HSE06-D3(BJ)//r2SCAN+rVV10 gives the reaction O-H* + SiH2(NEt2)2 → O-SiH2(NEt2)* + HNEt2 (first ligand exchange) on α-cristobalite SiO2(101) with 4.9 single silanols per nm² (1.63 nm² cell) (remark: r2SCAN+rVV10 missed its lab check on barriers) an activation barrier relative to the adsorbed state of 0.36 eV, a relative energy of the transition state (zero = separated reactants) of -0.71 eV, an E_a,rev (from adsorbed products) of 0.76 eV and a maximum uphill energy along the full pathway through desorption, from any state to any later one of 0.42 eV.

ωB97X-D3(BJ) gives the product complex of the gas-phase reaction WF6 + Si(OH)2(OSiH3)2 → W(OSi(OH)(OSiH3)2)F5 + HF (singlet; second reactant: a molecular model of a geminal silanol; surface modeled: silica) an entropy minus the summed entropies of the isolated reactants, all at 1 bar and 298 K of -154.2 J/(mol K) and a sum of Hirshfeld charges on the atoms of the first reactant of -0.08 e.

RPBE-D3//r2SCAN+rVV10 gives Ni(CO)4 on hydroxylated α-Al2O3(0001) with 15.3 bridging OH per nm² (coverage 0.73 per nm², intact) (remark: not checked against measurements) an energy of adsorption, negative when adsorption is favorable of -0.53 eV.

LC-ωPBE-D3(BJ)/SMD//B3LYP-D4 predicts that Si–C bond cleavage by aqueous F⁻ in the low-k organosilicate cluster model SiF3-CH3 (4 further explicit waters, etchant at 1 mol/L, associative path) (remark: this method missed its lab check; no saddle was found, so a constrained structure stands in for it; in ωB97M-V/SMD it lies below a neighboring minimum, so is no barrier from that side) has a first transition-state free energy referenced to the reactants at infinite separation (silicon–fluorine bond formation, 25 °C) of 31.0 kJ/mol.

transition-state theory on optB88-vdW//r2SCAN+rVV10 gives tricarbonyl(1,3-cyclohexadiene)ruthenium adsorbed on a full inhibitor layer of butanal (bound by butanal → C4H8O*; 0.9 per nm²) on amorphous Si3N4, surface groups: 4.3 NH2/nm² + 4.3 NH/nm² (1.16 nm² cell, gas at 10 Pa) (remark: not checked against measurements; one patch of a glass that a learned potential made; the slab has a lower form; with estimated vibrations) a lg θ_eq for molecular adsorption at 250 °C, with no reactions considered of -5.4.

r2SCAN meta-GGA predicts that interstitial hydrogen in amorphous indium gallium zinc oxide (In:Ga:Zn = 1:3:6) (remark: a learned potential made the glass; not checked against measurements; some of its traps are shallow in r2SCAN, and may ionise in a larger cell) has a site-to-site spread (1σ) in the energy of an OH group next to two trapped electrons, referenced to the hydride, for charge state -1 of 0.39 eV.

HSE06 on r2SCAN geometries gives an O atom (neighbours Ga at 1.86 Å (which has 3 O), Ga at 1.88 Å (4 O), Zn at 1.96 Å (4 O); 2.74 Å from the defect) at an O vacancy holding one H (charge 0; as H on metal; the missing O was bonded to 1 Ga and 3 Zn; nearest metals Zn at 1.4 Å, Ga at 1.8 Å, Ga at 3.2 Å, Zn at 3.4 Å and Ga at 3.6 Å) in amorphous indium gallium zinc oxide with an atomic ratio of In:Ga:Zn = 1:3:2 (remark: not checked against measurements; a learned potential made the glass; this form is never the stable one in HSE06) an isotropic ¹⁷O hyperfine constant a_iso of -54.1 MHz, a smallest-magnitude principal component of the oxygen-17 hyperfine interaction of -43.6 MHz, a ¹⁷O hyperfine coupling A_yy (intermediate-magnitude principal value) of -44.0 MHz and a principal ¹⁷O HFCC (largest in magnitude) of -74.6 MHz.

DD-r2SCAN gives a B_C-B_C pair in carbon (C) (space group Fd-3m) (in its lowest form at each charge) (remark: the pair may not be bound) a (−1/−2) CTL above the VBM of 2.91 eV, a pressure coefficient of ε(-1/-2) − E_V of 0 meV/GPa and a d[E_C − ε(-1/-2)]/dP of 6 meV/GPa.

HSE06 + Boltzmann transport with a constant mean free path gives Lu3Ir3Ga8 (space group Immm) (r2SCAN structure, axes a < b < c) (remark: not checked against measurements) an orbital magnetoresistance with the field perpendicular to the current (three-axis average, field × mean free path = 100 T nm) of 3.4 %, an orbital magnetoresistance with the field perpendicular to the current (three-axis average, field × mean free path = 1000 T nm) of 91 %, a relative resistivity change from orbital motion in a longitudinal magnetic field, averaged over three axes at Bℓ = 100 T nm of 1.6 % and a relative resistivity change from orbital motion in a longitudinal magnetic field, averaged over three axes at Bℓ = 1000 T nm of 28 %.

one-shot HSE06 on r2SCAN+rVV10 orbitals and geometries gives a free-standing (011) film of 8 cation layers cut from monoclinic (P21/c) Hf0.5Zr0.5O2 (Hf and Zr in alternate planes, with 2 × (O replaced by 2 F) on each face per 38 Å² cell) (remark: not checked against measurements) a specific surface energy (mean of both faces, relative to the crystal and free HF and H2O at 0 K) of -0.5 J m⁻², a total energy referenced to the monoclinic (P21/c) bulk crystal and isolated HF and H2O at T = 0 K of -150.5 meV per cation, an E_sub per substitution of 2 F for one O on the pristine slab, using HF and producing H2O (negative when energetically favoured) of -2.417 eV and a Δ(E_vac − E_VBM) relative to the bare film (bulk VBM, mean of the two faces) of 3.34 eV.

ωB97M-V//ωB97X-D3(BJ) gives the PdCl + O⁻ channel of DEA to gaseous PdOCl (remark: not checked against measurements; unsure, as CCSD(T) disagrees) a thermodynamic energy threshold E_thr at 0 K of 0.73 eV.

harmonic transition-state theory on optB88-vdW//rev-vdW-DF2 gives the reaction AlH(CH3)2I* → AlH(CH3)I* + CH3* on Al-terminated θ-CuAl2(001) (remark: the same calculation in rev-vdW-DF2 missed its lab check on barriers) a log₁₀ of the forward rate constant k_f (s⁻¹) at 200 °C of 4.0, a log₁₀ of the forward rate constant k_f (s⁻¹) at 300 °C of 5.3, a log₁₀ of the forward rate constant k_f (s⁻¹) at 400 °C of 6.2 and a log10 of the reverse reaction rate per site in s⁻¹ at unit coverages and 300 °C of 3.9.

LAK on r2SCAN geometries gives an O atom (bonded to 3 Ga; 3.51 Å from the defect) at interstitial H (charge -1; as a hydroxyl; nearest metals Ga at 2.4 Å, Zn at 2.4 Å, Ga at 2.7 Å, Ga at 2.8 Å and Ga at 2.8 Å) in amorphous gallium-zinc oxide (1:1 Ga:Zn) (remark: such values missed their lab check; a learned potential made the glass; metals trap two of the electrons, and in HSE06 such forms are almost never as stable as charge +1; includes a lasting rearrangement of the glass) a ¹⁷O C_Q of 5.80 MHz.

ωB97M-V/SMD//B3LYP-D4 gives the aqueous cleavage of the Si-Si bond of SiH3-SiH3 (a cluster model of silicon) by HCl (3 further explicit waters, etchant at 1 mol/L, its parts already together, direct path with no adduct) (remark: this method missed its lab check) a ΔE_elec of the reactant complex vs. separated reactants of -17.9 kJ/mol and an electronic energy of the transition state relative to the separated reactants (Si-Cl forms, Si-Si breaks and H transfer) of 98.5 kJ/mol.

ωB97M-V//ωB97X-D3(BJ) predicts that the gas-phase dissociative ionization e⁻ + WCl5(NH2) → WCl4(NH2)⁺ + Cl + 2 e⁻ (remark: not checked against measurements) has a thermodynamic energy threshold E_thr at 0 K of 10.22 eV.

ωB97M-V/SMD//B3LYP-D4 predicts that the Si-O bond-breaking step for hydrogen silsesquioxane (cluster model SiH3-OSiH3) reacting with HF in water (3 further explicit waters, etchant at 1 mol/L, associative path) (remark: this method missed its lab check; no saddle was found, so a constrained structure stands in for it) has a Gibbs free energy change from the isolated reactants to transition state 3 (silicon–oxygen bond scission) at 25 °C of 26.1 kJ/mol.

HSE06 hybrid DFT gives an interstitial O2 molecule in amorphous In-Ga-Zn oxide (In:Ga:Zn = 5:1:6) (at a site beside a void where it rests at charge 0 as a triplet O2 molecule, with O bonded to no metal, and O bonded to no metal) (remark: a learned potential made the glass; not checked against measurements, and a related check on crystals missed; one site in one model; includes a lasting rearrangement of the glass) a (0/−2) CTL below the CBM of 0.59 eV and a (−1/−2) CTL below the CBM of 0.39 eV.

LAK predicts that Al_Hf in the Ru(0001)/a-HfO2/Ru(0001) stack (2.6 Å from the electrode's outer plane at interface 1, at a site bonded to 5 O + 3 Ru, 10.5×10¹³ per cm²) (remark: one site in one model; includes another atom's leaving its site) has a number of electrons donated to the metal gate by the defect, Bader partitioning of -0.45 and a Bader charge of the Al atom of 2.58 e.

r2SCAN ΔSCF on r2SCAN+rVV10 geometries gives a C atom (in C2H6N; bonded to 3 H and N; one of 2 alike) of the adsorbed product of the step Ti(NMe2)4 → Ti(NMe2)3* + NMe2* on clean Cu(111) surface (coverage 1.14 per nm²) (remark: its lab check passed, but had no case like this; the product may have lower forms) a binding energy of the C 1s photoemission line (zero at the Fermi level, calibrated using one measured line) of 285.14 eV.

r2SCAN meta-GGA predicts that an O vacancy holding one H (charge 0; as H on metal; the missing O was bonded to 3 Ga; nearest metals Ga at 1.7 Å, Ga at 1.9 Å, Ga at 2.1 Å, Ga at 2.8 Å and Ga at 3.1 Å) in amorphous Ga2O3 (remark: not checked against measurements; a learned potential made the glass; this form is never the stable one in HSE06) has a standard deviation of the complete electron paramagnetic resonance line shape from hyperfine coupling to indium, gallium and hydrogen nuclei of 110.3 mT, an overall ESR hyperfine broadening from In, Ga and H nuclei (standard deviation σ, single dominant nucleus excluded) of 50.6 mT and a spin delocalization (participation ratio, fraction of the ~180-atom cell) of 0.042.

r2SCAN + T-matrix and Boltzmann transport gives Sb on Ga's site in zinc-blende GaAs (space group F-43m) (charge +2, no free-carrier scattering) (remark: this method missed its lab check on dopants that give free carriers; the defect's scattering is probably a little low; the change in the bonds probably reaches beyond the atoms calculated) a κ_ph (T = 300 K, n_def = 1 × 10¹⁷ cm⁻³) of 42.6 W/m·K, a lattice thermal conductivity (LTC) with 1 × 10^18 defects/cm^3 at room temperature of 42.4 W/m·K, a phononic thermal conductivity at room temperature with 1 × 10¹⁹ defects per cubic centimetre of 41.1 W/m·K, a lattice contribution to the thermal conductivity at room temperature with 1 × 10²⁰ defects per cm³ of 32.8 W/m·K and a 300 K lattice thermal conductivity at a defect density of 1E21 cm-3 of 16.2 W/m·K.

ωB97M-V/SMD//B3LYP-D4 with no outer waters gives [HfCl2(OH)3(H2O)]⁻ dissolved in water (octahedral, singlet) a HOMO level of -9.733 eV, a LUMO energy (may be a diffuse state) of 0.653 eV, a solvation energy from a continuum solvent model of -284.9 kJ/mol and a total dipole moment (COM origin) of 6.07 D.

ωB97M-V//ωB97X-D3(BJ) predicts that gaseous AlH2(NEtMe) (name: (ethylmethylamido)dihydridoaluminium) (remark: not checked against measurements) has an adiabatic IE of 7.98 eV.

r2SCAN + SOC + Boltzmann transport with a constant mean free path predicts that Y1 Zn12 (space group I4/mmm) (r2SCAN structure) (remark: the same calculation in r2SCAN missed its lab check; the mean Hall coefficient's sign depends on the scattering that is assumed) has a weak-field ordinary Hall coefficient at 295 K with the magnetic field along the a axis of -0.482 ×10⁻¹⁰ m³/C, an ordinary Hall resistivity per unit field ρ_H/B at 295 K for weak B along c (negative for electron-like conduction) of 4.47 ×10⁻¹⁰ m³/C and a direction-averaged initial slope dρ_H/dB of the ordinary Hall resistivity at 295 K (negative if electron-like) of 1.17 ×10⁻¹⁰ m³/C.